{"formula": "tetragonal germanium(IV) oxide", "case": "O vacancy neighboring substitutional N on the O site, ground-state configuration in each charge state", "xc": "HSE06", "remark": "not checked against measurements", "relaxation volume ΔV_rel of the +2 charge state, Fermi energy at the valence band edge [Å³]": 4.9, "ΔV_rel (q = +2, EF = EC) [Å³]": 21.8}
{"formula": "polar orthorhombic hafnium(IV) oxide", "sg": "Pca2_1", "case": "substitutional N on the O site neighboring substitutional Mg on the Hf site, ground-state configuration in each charge state", "xc": "HSE06", "remark": "not checked against measurements", "relaxation volume ΔV_rel of the +2 charge state, Fermi energy at the valence band edge [Å³]": 3.7, "ΔV_rel (q = +2, EF = EC) [Å³]": 6.5}
{"formula": "monoclinic gallium sesquioxide", "case": "oxygen–gallium divacancy, ground-state configuration in each charge state", "xc": "r²SCAN", "remark": "not checked against measurements", "relaxation volume ΔV_rel of the -1 charge state, Fermi energy at the valence band edge [Å³]": -1.4, "ΔV_rel (q = -1, EF = EC) [Å³]": -8.6, "sensitivity of the defect formation energy to biaxial tensile strain in the (001) plane, charge state -1, electron chemical potential at the VBM [meV/%]": 142, "dE_f/dε (uniaxial stress ∥ [100], tensile ε > 0, q = -1, EF = E_VBM) [meV/%]": -37}
{"formula": "theta-aluminum(III) oxide", "sg": "C2/m", "case": "H interstitial, in the most stable geometry along its diffusion pathway", "xc": "HSE06", "remark": "not checked against measurements", "relaxation volume ΔV_rel of the -1 charge state, Fermi energy at the valence band edge [Å³]": 5.6, "ΔV_rel (q = -1, EF = EC) [Å³]": -1.7}
{"formula": "iridium", "case": "substitutional Be atom", "xc": "r²SCAN", "remark": "the same calculation in PBEsol missed its lab check", "relaxation volume [Å³]": -3.7, "slope of the defect formation energy versus biaxial strain in the (111) plane (tensile positive) [meV/%]": 130, "strain derivative of the defect formation energy under uniaxial tension along [100] [meV/%]": 38}
{"formula": "indium gallium zinc oxide", "sg": "P2/m", "case": "H interstitial neighboring substitutional N on the O site, ordered cations, ground-state configuration in each charge state", "xc": "HSE06", "remark": "not checked against measurements", "relaxation volume of the defect with charge 0 [Å³]": 4.8, "formation energy sensitivity to equibiaxial tensile strain in the (001) plane for the defect with charge 0, ∂E_form/∂ε [meV/%]": 5, "strain coefficient of the formation energy for uniaxial stress along [100], tension positive, charge state q = 0 [meV/%]": 3}
{"formula": "niobium trialuminide", "sg": "I4/mmm", "case": "O_i migration, rate-limiting transition state for 3D diffusion, O with 3 Al and 2 Nb neighbors", "xc": "r²SCAN", "remark": "rough, from a coarse k-mesh", "relaxation volume [Å³]": 10.5}
{"formula": "4H-carborundum", "case": "substitutional O on the C site neighboring substitutional N on the C site, ground-state configuration in each charge state", "xc": "r²SCAN", "remark": "not checked against measurements", "relaxation volume ΔV_rel of the +1 charge state, Fermi energy at the valence band edge [Å³]": 0.9, "ΔV_rel (q = +1, EF = EC) [Å³]": 1.3, "sensitivity of the defect formation energy to biaxial tensile strain in the (001) plane, charge state +1, electron chemical potential at the VBM [meV/%]": -78, "strain derivative of the defect formation energy for uniaxial stress along [100] (tensile strain positive), charge state +1, EF at the VBM, minimum over defect orientations [meV/%]": -191, "upper limit over orientations of the formation energy vs. tensile strain slope, uniaxial stress along [100], charge +1, Fermi energy at the valence band edge [meV/%]": 70}
{"formula": "aluminium nitride", "case": "H interstitial neighboring a N vacancy, ground-state configuration in each charge state", "xc": "DD-r²SCAN", "remark": "not checked against measurements", "relaxation volume ΔV_rel of the -2 charge state, Fermi energy at the valence band edge [Å³]": 4.7, "ΔV_rel (q = -2, EF = EC) [Å³]": -9.4, "sensitivity of the defect formation energy to biaxial tensile strain in the (001) plane, charge state -2, electron chemical potential at the VBM [meV/%]": -214, "strain derivative of the defect formation energy for uniaxial stress along [100] (tensile strain positive), charge state -2, EF at the VBM, minimum over defect orientations [meV/%]": -104, "upper limit over orientations of the formation energy vs. tensile strain slope, uniaxial stress along [100], charge -2, Fermi energy at the valence band edge [meV/%]": -62}
{"formula": "gallium monoarsenide", "case": "H interstitial neighboring substitutional B on the Ga site, ground-state configuration in each charge state", "xc": "HSE06", "relaxation volume ΔV_rel of the -1 charge state, Fermi energy at the valence band edge [Å³]": -13.1, "ΔV_rel (q = -1, EF = EC) [Å³]": -32.0, "sensitivity of the defect formation energy to biaxial tensile strain in the (001) plane, charge state -1, electron chemical potential at the VBM [meV/%]": 68, "strain derivative of the defect formation energy for uniaxial stress along [110] (tensile strain positive), charge state -1, EF at the VBM, minimum over defect orientations [meV/%]": 0, "upper limit over orientations of the formation energy vs. tensile strain slope, uniaxial stress along [110], charge -1, Fermi energy at the valence band edge [meV/%]": 66}
{"formula": "bixbyite diindium trioxide", "sg": "Ia-3", "case": "substitutional Ni on the In site, ground-state configuration in each charge state", "xc": "r²SCAN", "remark": "not checked against measurements", "relaxation volume of the defect with charge 0 [Å³]": -9.7}
{"formula": "wurtzite GaN", "sg": "P63mc", "case": "Cu on Ga's site, in its lowest form at each charge", "xc": "HSE06", "remark": "not checked against measurements", "relaxation volume of the defect with charge 0 [Å³]": 0.3, "formation energy sensitivity to equibiaxial tensile strain in the (001) plane for the defect with charge 0, ∂E_form/∂ε [meV/%]": -33, "strain derivative of the defect formation energy for uniaxial stress along [100] (tensile strain positive), charge state 0, minimum over defect orientations [meV/%]": -49, "dE_f/dε for uniaxial stress ∥ [100] (ε > 0 in tension, q = 0, max. over orientations) [meV/%]": 8}
{"formula": "zinc monoxide", "case": "substitutional Li on the Zn site, ground-state configuration in each charge state", "xc": "DD-r²SCAN", "remark": "not checked against measurements", "relaxation volume ΔV_rel of the -1 charge state, Fermi energy at the valence band edge [Å³]": -3.6, "ΔV_rel (q = -1, EF = EC) [Å³]": -6.0, "sensitivity of the defect formation energy to biaxial tensile strain in the (001) plane, charge state -1, electron chemical potential at the VBM [meV/%]": 41, "dE_f/dε (uniaxial stress ∥ [100], tensile ε > 0, q = -1, EF = E_VBM) [meV/%]": 11}
{"formula": "magnesium monoxide", "case": "substitutional Al on the Mg site, ground-state configuration in each charge state", "xc": "r²SCAN", "remark": "not checked against measurements", "relaxation volume ΔV_rel of the +1 charge state, Fermi energy at the valence band edge [Å³]": -3.2, "ΔV_rel (q = +1, EF = EC) [Å³]": 6.6, "sensitivity of the defect formation energy to biaxial tensile strain in the (001) plane, charge state +1, electron chemical potential at the VBM [meV/%]": 46, "dE_f/dε (uniaxial stress ∥ [110], tensile ε > 0, q = +1, EF = E_VBM) [meV/%]": 22}
{"formula": "alpha-quartz silicon(IV) oxide", "case": "substitutional B on the Si site neighboring substitutional B on the Si site, ground-state configuration in each charge state", "xc": "DD-r²SCAN", "remark": "not checked against measurements", "relaxation volume ΔV_rel of the -1 charge state, Fermi energy at the valence band edge [Å³]": -26.2, "ΔV_rel (q = -1, EF = EC) [Å³]": -46.9}
{"formula": "elemental silicon", "case": "In-vacancy complex, in the most stable geometry along its diffusion pathway", "xc": "PBEsol", "remark": "the same calculation in r2SCAN missed its lab check", "relaxation volume of the defect with charge 0 [Å³]": -13.9}
{"formula": "rock-salt titanium(IV) carbide", "sg": "Fm-3m", "case": "N interstitial, in the most stable geometry along its diffusion pathway", "xc": "RPBE", "remark": "a rival form or path lies close; not checked against measurements", "relaxation volume [Å³]": 7.0}
{"formula": "HfZrO4", "sg": "Pc", "case": "interstitial Au, an ordered alloy, in the lowest form on its migration path", "xc": "r²SCAN", "remark": "depends on the cell's size; a rival form or path lies close; not checked against measurements", "relaxation volume ΔV_rel of the +3 charge state, Fermi energy at the valence band edge [Å³]": 24.5, "ΔV_rel (q = +3, EF = EC) [Å³]": 30.7}
{"formula": "monoclinic zirconium(IV) oxide", "sg": "P2_1/c", "case": "O vacancy neighboring substitutional F on the O site, ground-state configuration in each charge state", "xc": "r²SCAN", "remark": "not checked against measurements", "relaxation volume ΔV_rel of the -1 charge state, Fermi energy at the valence band edge [Å³]": 2.0, "ΔV_rel (q = -1, EF = EC) [Å³]": 1.9, "sensitivity of the defect formation energy to biaxial tensile strain in the (001) plane, charge state -1, electron chemical potential at the VBM [meV/%]": -97, "dE_f/dε (uniaxial stress ∥ [100], tensile ε > 0, q = -1, EF = E_VBM) [meV/%]": -48}
{"formula": "ZrN", "sg": "Fm-3m", "case": "interstitial F, most stable site, F next to 4 Zr and 4 N", "xc": "r²SCAN", "remark": "rough, from a coarse k-mesh", "relaxation volume [Å³]": 11.0}
{"formula": "Mo3Al", "sg": "Pm-3n", "case": "off-center N on Mo's site", "xc": "r²SCAN", "remark": "another form has nearly the same energy", "relaxation volume in a 216-site supercell [Å³]": -2.4, "d_min(defect–Mo) [angstrom]": 1.97, "off-center displacement of the N defect atom [angstrom]": 1.23}
{"formula": "cobalt monosilicide", "sg": "P2_13", "case": "substitutional Pd on the Co site", "xc": "r²SCAN", "relaxation volume in a 216-site supercell [Å³]": 6.5, "d_min(defect–Si) [angstrom]": 2.39, "Bader charge of the Pd defect atom [e]": -0.95}
{"formula": "aluminium", "sg": "Fm-3m", "case": "substitutional S (S_Al) in the off-centre configuration", "xc": "r²SCAN", "relaxation volume in a 216-site supercell [Å³]": 7.7, "d_min(defect–Al) [angstrom]": 2.38, "off-center displacement of the S defect atom [angstrom]": 0.76}
{"formula": "gallium monophosphide", "case": "Ga vacancy neighboring substitutional Ge on the Ga site, in the most stable geometry along its diffusion pathway", "xc": "PBEsol", "remark": "not checked against measurements", "relaxation volume ΔV_rel of the -2 charge state, Fermi energy at the valence band edge [Å³]": -17.3, "ΔV_rel (q = -2, EF = EC) [Å³]": -10.5}
{"formula": "titanium(III) nitride", "sg": "Fm-3m", "case": "H interstitial, H at its preferred site, with 4 Ti and 4 N in its coordination shell", "xc": "r²SCAN", "remark": "rough, from a coarse k-mesh", "relaxation volume [Å³]": 3.4}